Calculated properties

unimolecular decomposition POCl2⁻ → O + PCl2⁻ in vacuum
functional: ωB97M-V//ωB97X-D3(BJ)
remark: not checked against measurements
ΔE of dissociation at 0 K: 6.88 eV

dissociation of SiF3(OSiH3)⁺ into SiF3⁺ and SiH3O in the gas phase
functional: ωB97M-V//ωB97X-D3(BJ)
remark: not checked against measurements
ΔE of dissociation at 0 K: 3.98 eV

gas-phase dissociation Co(allyl)(CO)3⁻ (rearranged) → Co(CO)3 + allyl⁻
functional: ωB97M-V//ωB97X-D3(BJ)
remark: not checked against measurements; the double hybrid and the other functionals disagree
ΔE of dissociation at 0 K: 2.27 eV

gas-phase dissociation Hf(NMe2)2(OMe)⁻ → Hf(NMe2)(OMe) + NMe2⁻
functional: ωB97M-V//ωB97X-D3(BJ)
remark: not checked against measurements
ΔE of dissociation at 0 K: 3.36 eV

the gas-phase dissociation In(CH2SiMe3)Cl2⁻ → InCl2⁻ + CH2SiMe3
functional: ωB97M-V//ωB97X-D3(BJ)
remark: not checked against measurements
ΔE of dissociation at 0 K: 1.21 eV

the gas-phase dissociation SiH3Br⁻ → SiH2Br + H⁻
functional: ωB97M-V//ωB97X-D3(BJ)
remark: not checked against measurements; the ion is at best metastable
ΔE of dissociation at 0 K: 3.08 eV

the gas-phase dissociation [(NbF5)2]⁻ → NbF5⁻ + NbF5
functional: ωB97M-V//ωB97X-D3(BJ)
remark: not checked against measurements
ΔE of dissociation at 0 K: 2.03 eV

dissociation of ZnCl(OSiH3)⁺ into ZnCl⁺ and SiH3O in the gas phase
functional: ωB97M-V//ωB97X-D3(BJ)
remark: not checked against measurements
ΔE of dissociation at 0 K: 2.89 eV

gas-phase dissociation WOF4(NHMe2)⁻ → WOF3(NHMe2) + F⁻
functional: ωB97M-V//ωB97X-D3(BJ)
remark: not checked against measurements
ΔE of dissociation at 0 K: 3.42 eV

RuH(PF3)3⁺ + H dissociation channel of the isolated, rearranged RuH2(PF3)3⁺ ion
functional: ωB97M-V//ωB97X-D3(BJ)
remark: not checked against measurements
ΔE of dissociation at 0 K: 2.29 eV

gas-phase dissociation PEt2⁻ → PEt + C2H5⁻
functional: ωB97M-V//ωB97X-D3(BJ)
remark: not checked against measurements
ΔE of dissociation at 0 K: 3.86 eV

the gas-phase dissociation Al(OH)3⁻ → Al(OH)2⁻ + OH
functional: ωB97M-V//ωB97X-D3(BJ)
remark: not checked against measurements; the ion is at best metastable
ΔE of dissociation at 0 K: 3.99 eV

gas-phase dissociation ZnEt(iPr)⁺ → ZnEt⁺ + iPr
functional: ωB97M-V//ωB97X-D3(BJ)
remark: not checked against measurements
ΔE of dissociation at 0 K: 1.70 eV

dissociation of SnH2(CO)⁻ into SnH(CO) and H⁻ in the gas phase
functional: ωB97M-V//ωB97X-D3(BJ)
remark: not checked against measurements
ΔE of dissociation at 0 K: 2.54 eV

unimolecular decomposition ZnH(SiH3)⁻ → H + Zn(SiH3)⁻ in vacuum
functional: ωB97M-V//ωB97X-D3(BJ)
remark: not checked against measurements
ΔE of dissociation at 0 K: 1.99 eV

fragmentation of gaseous SO3⁺ to SO2⁺ and a neutral O atom
functional: ωB97M-V//ωB97X-D3(BJ)
remark: not checked against measurements
ΔE of dissociation at 0 K: 2.92 eV

gas-phase dissociation Mo(EtCp)(CO)(NO)⁻ → Mo(EtCp)(NO)⁻ + CO
functional: ωB97M-V//ωB97X-D3(BJ)
remark: not checked against measurements; far from the other functionals; the double hybrid and the other functionals disagree
ΔE of dissociation at 0 K: 2.08 eV

the gas-phase dissociation AlH(OH)⁺ → Al(OH)⁺ + H
functional: ωB97M-V//ωB97X-D3(BJ)
remark: not checked against measurements
ΔE of dissociation at 0 K: 3.42 eV

gas-phase dissociation GaMe2Br⁺ → GaMe2 + Br⁺
functional: ωB97M-V//ωB97X-D3(BJ)
remark: not checked against measurements
ΔE of dissociation at 0 K: 6.45 eV

the gas-phase dissociation HfF(NMe2)3⁻ → HfF(NMe2)2 + NMe2⁻
functional: ωB97M-V//ωB97X-D3(BJ)
remark: not checked against measurements; the ion is at best metastable
ΔE of dissociation at 0 K: 3.07 eV

the gas-phase dissociation RhMeCl⁻ → RhCl⁻ + CH3
functional: ωB97M-V//ωB97X-D3(BJ)
remark: not checked against measurements; spin-contaminated
ΔE of dissociation at 0 K: 2.68 eV

unimolecular decomposition BiH3⁻ → H + BiH2⁻ in vacuum
functional: ωB97M-V//ωB97X-D3(BJ)
remark: not checked against measurements; the ion is at best metastable
ΔE of dissociation at 0 K: 0.80 eV

the gas-phase dissociation C2HF5⁺ → C2F5⁺ + H, parent molecule: pentafluoroethane
functional: ωB97M-V//ωB97X-D3(BJ)
remark: not checked against measurements
ΔE of dissociation at 0 K: 1.63 eV

unimolecular decomposition AlCl2(NiPr2)⁻ → Cl + AlCl(NiPr2)⁻ in vacuum
functional: ωB97M-V//ωB97X-D3(BJ)
remark: not checked against measurements
ΔE of dissociation at 0 K: 3.95 eV